DFT results

Crystal	Space group	Case	Functional	Remark	Result	experiment
C1 Ge1 Si2	P3m1, #156	neutral v(Ge) center (site 1 of 3), 36-atom cell	DFT (PBE)	-	average outward displacement of the defect's nearest neighbors -0.399 Å; largest displacement of a host atom 0.472 Å	-
gold (Au)	Im-3m, #229	neutral v(Au) center, 32-atom cell	r2SCAN+D4	-	electronic density of states near the Fermi level (within about 0.4 eV) 0.268 states/eV per atom	-
Sr2CuO3	Immm	(010) surface, 4.0 Å film	DFT (PBEsol)	-	vacuum work function 3.11 eV	-
L10 NiFe	-	(1 1 0) surface plane, 5.2 Å film	PET-OMat-S (machine-learned potential)	-	E_surf 2.49 J/m2	-
silver tetrachloroaluminate (AgAlCl4)	C2/m, #12	sheet, 2 layers	rev-vdW-DF2	-	E_vac − E_VBM 6.65 eV	-
Cd1 Mg3 Se1 Te3	Pmm2, #25	-	DFT (PBEsol)	-	computed widest DOS gap near the Fermi level EF 1.614 eV; computed energy of the lowest unoccupied state relative to the highest occupied state 1.614 eV	-
wurtzite aluminium phosphide	-	neutral F(i) center, 36-atom cell, Al-rich	SevenNet-l3i5+D3(BJ) (machine-learned potential)	-	formation energy -2.85 eV	-
ScInGa2O6	R3	Zn substituting for Ga (site 2 of 2), 12.5% Zn	DFT (PBEsol)	-	total magnetization of the cell 1 μB; largest on-site spin moment 0.113 μB	-
Cu1 O2 Sn1	P4mm, #99	sheet, 2 layers	r2SCAN meta-GGA	-	vacuum work function 5.13 eV	-
Al5 Mo1	P6322, #182	neutral v(Al) center (site 3 of 3), 36-atom cell, Al-rich	r2SCAN meta-GGA	-	formation energy 2.23 eV	-
ordered Si0.5Sn0.5	P3m1, #156	-	DFT (PBE)	-	unit-cell edge length a 4.254 Å; c-axis lattice parameter 10.66 Å	-
InGaNAs	P3m1	(11-20) surface, 5.6 Å film	DFT (PBE)	-	E_surf 0.07 J/m2	-
C6 Si5 Sn1	P3m1, #156	N(C) center (site 2 of 6), 1 in 24	MACE-MPA-0+D3(BJ) (machine-learned potential)	-	substitution energy E_sub -1.20 eV	-
AlIn3NSb3	R3m	Si substituting for N, under +1.2% of biaxial strain in the (0001) plane (on the ordered crystal's own axes), 1 in 4	PBE+D3(BJ)	doubtful: it includes the strain energy of another functional's geometry	substitution energy E_sub -0.05 eV	-
1T-titanium diselenide	P-3m1, #164	sheet, 2 layers	r2SCAN+D3(BJ)	-	electronic density of states near the Fermi level (within about 0.2 eV) 0.235 states/eV per atom	-
strontium sulfite (SrSO3)	P21/m, #11	-	DFT (PBE)	-	average distance d_avg from Sr to the 9 nearest atoms 2.736 Å	-
Bi1 Pb1	-	(110) film, about 12 Å thick ({100} on the underlying cubic axes)	DFT (PBEsol)	-	electronic density of states near the Fermi level (within about 0.2 eV) 0.609 states/eV per atom	-
Al4 Co1 Rh2 Ru1	P4mm, #99	(1 1 0) surface plane, 6.2 Å film	r2SCAN meta-GGA	-	vacuum work function 4.78 eV	-
Cr1 Mo1 N5 Nb3	P3m1, #156	S(N) center (site 3 of 5), 5% S	DFT (PBE)	-	electronic density of states near the Fermi level (within about 0.4 eV) 0.457 states/eV per atom	-
copper germanium selenide (Cu2GeSe3)	Cc, #9	neutral v(Cu) center (site 1 of 2), 36-atom cell, from the pure elements	DFT (PBE)	-	formation energy 0.33 eV	-
C1 Ge1 Si4	P3m1, #156	-	PET-MAD-S 1.6 (machine-learned potential)	-	formation enthalpy 0.30 eV per atom	-
Ga1 In1 S3	R32, #155	Ge(Ga) center, 25% Ge	mBJ	doubtful	total magnetization of the cell 0.906 μB; largest on-site spin moment 0.226 μB	-
β-lithium antimonide	-	(1 1 0) surface plane, 9.3 Å film	DFT (PBEsol)	-	conduction band minimum below the vacuum level 2.93 eV	Li3Sb (hexagonal, P63/mmc): electron affinity 2.9 eV (n-type)
B2 Hf1 Ta1	P4/mmm, #123	(1 1 0) surface plane, 9.3 Å film	DFT (PBEsol)	-	E_surf 2.45 J/m2	-